## orthorhombic Nb6Mo5Co (001) surface (space group Immm), 20.2 Å film
GGA-PBEsol results
WF: 4.65 eV